According to PBEsol ΔSCF on r2SCAN+rVV10 geometries, an O atom (in a molecule with no bond to the surface; bonded to H and C; donating an H bond to O) of intact adsorbed acetic acid on (101) surface of α-cristobalite SiO2 with a single-silanol density of 4.9 nm⁻² (θ = 0.61 nm⁻²) (remark: not checked against measurements) has an O 1s core-level shift with respect to the O atom bound to H and C in gaseous AcOH of -0.50 eV.
At the PBEsol + Boltzmann transport level, NiAs-type IrSn [P63/mmc] (remark: the same calculation in r2SCAN missed its lab check) shows a phonon-limited electrical resistivity along a at 295 K of 7.69 micro-ohm cm, a ρ_ph along the c axis at 295 K of 16.9 micro-ohm cm and a direction-averaged phonon-limited resistivity at 295 K of 9.40 micro-ohm cm.
According to DFT-r2SCAN, wurtzite AlN with Gd on 8.33% of the cation sites ((0001) film at -3% biaxial strain, one quasi-random Al44Gd4N48 cell, uniform polarization reversal through the layered hexagonal structure) (remark: the same calculation in r2SCAN+rVV10 missed its lab check; real films switch at far lower fields) has a homogeneous-switching coercive field from the path's steepest slope, forward of 60.1 MV/cm and an ideal coercive field from the steepest point of the switching energy profile, backward of 59.9 MV/cm.
According to PBEsol ΔSCF on r2SCAN geometries, chlorine at the carbon position in 4H-SiC (4H polytype, charge -1, on the C site with 4 Si at 1.88 to 1.90 Å, atom: Cl with 4 Si at 2.19 to 2.65 Å, part of the defect) (remark: such values missed their lab check, which had only other elements) has a Cl 2p core-level shift with respect to Cl_C in the +3 charge state of -2.35 eV.
According to rev-vdW-DF2, solid Zr2(acac)2(OiPr)6 (1 formula unit per primitive cell of the P-1 molecular crystal) (remark: this method missed its lab check on differences between like compounds; melting and decomposition are ignored; this method overstates metal-organics' vapor pressures, on average over tenfold; the volume may be wrong, to judge by measurements; this functional's sublimation energies depend on the pseudopotentials) has a decimal logarithm of the saturated vapour pressure in Pa at 25 °C of -6.0, a decimal logarithm of the saturated vapour pressure in Pa at 100 °C of -0.3, a decimal logarithm of the saturated vapour pressure in Pa at 150 °C of 2.4, a decimal logarithm of the saturated vapour pressure in Pa at 200 °C of 4.5 and a sublimation point at 1 Torr of 417 K.
According to PBEsol on HSE06 geometries, Ge on N's site in wurtzite GaN [P63mc] (charge +2, spin 3/2, about C3v symmetry, nucleus: Ga with 4 N at 1.95 to 1.96 Å, 3.31 Å from the atom with the most spin) (remark: the isotropic part lacks core polarization) has an isotropic hf interaction constant a of ⁶⁹Ga of -4.02 MHz and a ⁶⁹Ga anisotropic hyperfine parameter b (A∥ = a + 2b) of 0.01 MHz.
According to rev-vdW-DF2, B2 adsorbed on Al-terminated RuAl(100) has a shortest interfacial B–Al bond, adsorbate B to surface Al of 1.99 Å, a shortest interfacial B–Ru bond, adsorbate B to surface Ru of 2.14 Å and a d(B–B) in the adsorbate of 1.60 Å.
According to optB88-vdW//rev-vdW-DF2, the reaction Ti(N(CH3)2)3Cp(g) + 3/2 [AlI3]2(g) + 11/2 H2(g) → Al3Ti(s) + 3 CH3NCH2(g) + 5/2 C2H4(g) + 9 HI(g) (remark: this method missed its lab check, putting depositions too far uphill) has an electronic reaction energy ΔE_r of 14.69 eV, a ΔG_rxn (200 °C, each gas at 1 bar) of 9.16 eV, a ΔG_rxn (300 °C, each gas at 1 bar) of 8.11 eV and a ΔG_rxn (400 °C, each gas at 1 bar) of 7.08 eV.
At the HSE06-D3(BJ)//r2SCAN+rVV10 level, the reaction N-H* + Hf(MeCp)2Me(OMe) → N-Hf(MeCp)2(OMe)* + CH4 (Hf(MeCp)2Me(OMe) = methoxo(methyl)bis(methylcyclopentadienyl)hafnium) at a full inhibitor layer of acetylacetone (enol) (bound by Hacac + NH2* → C5H7O2* + NH3; 3.4 per nm²), less one molecule per cell, on amorphous Si3N4 surface with 4.3 NH2 nm⁻² and 4.3 NH nm⁻² (slab cell with a surface area of 1.16 nm²) (remark: not checked against measurements; its edge-sharing tetrahedra may be unusually reactive; one patch of a glass that a learned potential made; the separated products may be too high; the slab has a lower form) shows an overall reaction energy, separated reactants to separated products of -0.05 eV.
At the rev-vdW-DF2//r2SCAN+rVV10 level, the reaction Br(g) → Br(surface) on Br-adsorbed Ag(100) (θ = 9.0 Br/nm², initially adsorbate-free surface) (A = 1.33 nm² per surface cell) (remark: r2SCAN+rVV10 missed its lab check; a rebuilt layer, which a real surface needn't reach) shows an integral reaction energy at this coverage, averaged from zero coverage of -2.55 eV.
At the DFT-PBEsol level, Rh [Fm-3m] (in compression along [100], other stresses relaxed) shows a true stress in compression at 0.8% strain of 2.80 GPa, a true stress in compression at 2% strain of 7.06 GPa, a true stress in compression at 4% strain of 14.2 GPa, a true stress in compression at 6% strain of 20.8 GPa, a true stress in compression at 8% strain of 26.6 GPa and a true stress in compression at 10% strain of 31.4 GPa.
At the DFT-r2SCAN level, HfO2 in the monoclinic P21/c structure with 3.12% O-site vacancies, uncompensated (constrained to polar-phase (111) (ε_biaxial = 0%), own most stable orientation, Hf32O62 per cell) (remark: not checked against measurements; the monoclinic phase is strongly distorted) shows a ⟨ε^S⟩, static relative permittivity of 25.1, an ε_zz(0) at fixed strain, z along the film normal, long axis ≈55° and twofold axis ≈55° from z, z within its acute angle of 20.4, an average high-frequency dielectric constant ε_∞ of 4.94, a smallest principal component of the clamped static dielectric tensor of 15.7, an intermediate principal static dielectric constant (strain-clamped) of 22.8 and a highest principal static k value at fixed strain of 36.8.
According to PBEsol ΔSCF on r2SCAN geometries, aluminum at the hafnium position paired with a vacancy on the oxygen sublattice in m-HfO2 (charge -1, on the O site with 4 Hf at 2.14 to 2.25 Å, atom: O with 1 Al at 1.85 Å and 2 Hf at 2.03 to 2.13 Å, 1.9 Å from the defect) (remark: such values missed their lab check) has an O 1s XPS chemical shift vs. the equivalent site in the defect-free crystal of -0.34 eV and an O 1s binding energy minus its site-averaged value in the defect-free lattice of -0.57 eV.
At the LAK + Boltzmann transport with a constant mean free path level, VRh3 [Pm-3m] (r2SCAN structure) (remark: the same calculation in r2SCAN missed its lab check) shows an ordinary Hall coefficient for ω_cτ ≪ 1 at 295 K (R_H < 0 for electrons) of 0.667 ×10⁻¹⁰ m³/C.
At the ωB97M(2)//PBE0-D3(BJ) level, the gas-phase reaction Co(CO)2(NO)(thf) → Co(CO)2(NO) + THF (thf: tetrahydrofuran) (remark: this method missed its lab check) shows a BDE at 298 K of 88.5 kJ/mol.
According to DFT-PBEsol, the fcc Cu(111) / C54 TiSi2(001) junction (layers listed bottom to top, 13:4 surface-cell match, strain up to 2.4%, close-packed rows of each crystal rotated 15° from those of the previous one, a < b < c setting) (remark: the same calculation in r2SCAN missed its lab check; an idealized interface) has a W_adh, TiSi2 on Cu of 2.77 J m⁻².